Task: estimate the r²SCAN result for a single tin impurity atom in cubic Pt in Fm3̄m, No. 225 (remark: it replaces Pt).
Answer: heat of solution ΔH_sol from the pure element -1.39 eV, enthalpy of solution at saturation 0.18 eV, volume change of the host lattice 3.7 Å³ per solute atom and strongest solute–vacancy binding energy among neighboring sites 0.19 eV

Q: What does r²SCAN give for a dilute Sc solute in Nb3VS6 in P6322 (remark: it replaces V; with a chemical potential of -2.85 eV for the replaced atom)?
A: The heat of solution ΔH_sol from the pure element is -4.58 eV.

Q: What does r²SCAN give for a single silicon impurity atom in cubic AlTi₇N₈ in Fm3̄m, No. 225 (remark: it replaces Al; with a chemical potential of -2.23 eV for the replaced atom)?
A: The heat of solution ΔH_sol from the pure element is 0.40 eV.

Q: What does r²SCAN give for a single silver impurity atom in cubic Ti₃ZnN in Pm3̄m, No. 221 (remark: it replaces Zn; with a chemical potential of -0.54 eV for the replaced atom)?
A: The heat of solution ΔH_sol from the pure element is 0.00 eV.

Task: estimate the r²SCAN result for a single aluminum impurity atom in trigonal Sc₃Mg₂In in P3̄m1, No. 164 (remark: it replaces In; with a chemical potential of -1.24 eV for the replaced atom).
Answer: heat of solution ΔH_sol from the pure element -0.95 eV

Task: estimate the r²SCAN result for a single silicon impurity atom in kagome Fe₃Sn₂ (remark: it replaces Sn; with a chemical potential of 0.0 eV for the replaced atom).
Answer: heat of solution ΔH_sol from the pure element -0.40 eV

Q: What does r²SCAN give for a single silicon impurity atom in hexagonal Mo₁₅S₁₉ in P6₃/m, No. 176 (remark: it replaces S; with a chemical potential of -1.47 eV for the replaced atom)?
A: The heat of solution ΔH_sol from the pure element is 0.85 eV.

Q: What does r²SCAN give for a single copper impurity atom in monoclinic V₅Se₄ in C2/m, No. 12 (remark: it replaces V; with a chemical potential of 0.0 eV for the replaced atom)?
A: The heat of solution ΔH_sol from the pure element is 1.08 eV.

Task: estimate the r²SCAN result for a single tin impurity atom in cubic Ti₃W in Fm3̄m, No. 225 (remark: it replaces W; with a chemical potential of -0.11 eV for the replaced atom).
Answer: heat of solution ΔH_sol from the pure element -2.08 eV

Q: What does r²SCAN give for a single selenium impurity atom in AlB2-type YSi₂ (remark: it replaces Si; with a chemical potential of 0.0 eV for the replaced atom)?
A: The heat of solution ΔH_sol from the pure element is 0.02 eV.

Q: What does r²SCAN give for a dilute Mo solute in C54 TiSi2 in Fddd (remark: it replaces Ti; with a chemical potential of -1.59 eV for the replaced atom)?
A: The heat of solution ΔH_sol from the pure element is -1.45 eV.

Q: What does r²SCAN give for a dilute Ga solute in TaCr2 in P63/mmc (remark: it replaces Cr; with a chemical potential of 0.0 eV for the replaced atom)?
A: The heat of solution ΔH_sol from the pure element is -0.91 eV.

Task: estimate the r²SCAN result for a single copper impurity atom in hexagonal Zr₆RhTe₂ in P6̄2m, No. 189 (remark: it replaces Rh; with a chemical potential of -2.0 eV for the replaced atom).
Answer: heat of solution ΔH_sol from the pure element -0.69 eV

Q: What does r²SCAN give for a single scandium impurity atom in tetragonal CaNi₄Sn₂ in I4/mcm, No. 140 (remark: it replaces Ca; with a chemical potential of -1.14 eV for the replaced atom)?
A: The heat of solution ΔH_sol from the pure element is -0.97 eV.

Task: estimate the r²SCAN result for a single copper impurity atom in epsilon-HfH₂ (remark: it replaces Hf; with a chemical potential of -0.38 eV for the replaced atom).
Answer: heat of solution ΔH_sol from the pure element 2.16 eV

Task: estimate the r²SCAN result for a dilute Si solute in ZrTi7N8 in Fm-3m (remark: it replaces Zr; with a chemical potential of -2.88 eV for the replaced atom).
Answer: heat of solution ΔH_sol from the pure element 0.57 eV

Q: What does r²SCAN give for a single phosphorus impurity atom in hexagonal ScMnGe in P6̄2m, No. 189 (remark: it replaces Ge; with a chemical potential of -1.44 eV for the replaced atom)?
A: The heat of solution ΔH_sol from the pure element is -2.42 eV.

Task: estimate the r²SCAN result for a single yttrium impurity atom in orthorhombic IrPdB in Fdd2, No. 43 (remark: it replaces Pd; with a chemical potential of -0.4 eV for the replaced atom).
Answer: heat of solution ΔH_sol from the pure element -2.76 eV

Task: estimate the r²SCAN result for a dilute W solute in ThRh2Ge2 in I4/mmm (remark: it replaces Rh; with a chemical potential of -0.97 eV for the replaced atom).
Answer: heat of solution ΔH_sol from the pure element 1.07 eV

Task: estimate the r²SCAN result for a dilute substitutional Mg impurity at the Zr site in rock-salt ZrN (remark: with a chemical potential of -2.72 eV for the replaced atom).
Answer: heat of solution ΔH_sol from the pure element -1.53 eV

Task: estimate the r²SCAN result for a single rhodium impurity atom in tetragonal TiAl₃ in I4/mmm, No. 139 (remark: it replaces Ti; with a chemical potential of -1.75 eV for the replaced atom).
Answer: heat of solution ΔH_sol from the pure element -1.71 eV

Q: What does r²SCAN give for a single manganese impurity atom in D024 TiPd₃ in P6₃/mmc, No. 194 (remark: it replaces Ti; with a chemical potential of -2.16 eV for the replaced atom)?
A: The heat of solution ΔH_sol from the pure element is -1.69 eV.

Q: What does r²SCAN give for a single manganese impurity atom in cubic Ca₃Ag₈ in Im3̄m, No. 229 (remark: it replaces Ag; with a chemical potential of -0.1 eV for the replaced atom)?
A: The heat of solution ΔH_sol from the pure element is 0.37 eV.

Task: estimate the r²SCAN result for a dilute Te solute in Sr2IrO4 in I41/acd (remark: it replaces Ir; with a chemical potential of -0.06 eV for the replaced atom).
Answer: heat of solution ΔH_sol from the pure element -0.75 eV

Task: estimate the r²SCAN result for a dilute Ca solute in CePd2Si2 in I4/mmm (remark: it replaces Ce; with a chemical potential of -2.6 eV for the replaced atom).
Answer: heat of solution ΔH_sol from the pure element -1.86 eV

Task: estimate the r²SCAN result for a single platinum impurity atom in cubic Sc₃GaN in Pm3̄m, No. 221 (remark: it replaces Ga; with a chemical potential of -2.04 eV for the replaced atom).
Answer: heat of solution ΔH_sol from the pure element -3.14 eV

Task: estimate the r²SCAN result for a single magnesium impurity atom in tetragonal SrNi₄Sn₂ in I4/mcm, No. 140 (remark: it replaces Sr; with a chemical potential of -1.05 eV for the replaced atom).
Answer: heat of solution ΔH_sol from the pure element 0.01 eV

Task: estimate the r²SCAN result for a single gallium impurity atom in monoclinic Ti₄GeSi₃ in P2₁/m, No. 11 (remark: it replaces Si; with a chemical potential of -0.27 eV for the replaced atom).
Answer: heat of solution ΔH_sol from the pure element 0.08 eV

Task: estimate the r²SCAN result for a dilute substitutional Zr impurity at the Ti site in osbornite (TiN) (remark: with a chemical potential of -2.86 eV for the replaced atom).
Answer: heat of solution ΔH_sol from the pure element -2.31 eV

Task: estimate the r²SCAN result for a single silicon impurity atom in orthorhombic Mn₃Sn₂ in Pnma, No. 62 (remark: it replaces Sn; with a chemical potential of -0.08 eV for the replaced atom).
Answer: heat of solution ΔH_sol from the pure element -0.02 eV

Task: estimate the r²SCAN result for a dilute W solute in L12 Mn3Ir in Pm-3m (remark: it replaces Mn; with a chemical potential of -0.23 eV for the replaced atom).
Answer: heat of solution ΔH_sol from the pure element 0.87 eV

Q: What does r²SCAN give for a single phosphorus impurity atom in hexagonal HfMn₆Ge₆ in P6/mmm, No. 191 (remark: it replaces Ge; with a chemical potential of 0.0 eV for the replaced atom)?
A: The heat of solution ΔH_sol from the pure element is -0.63 eV.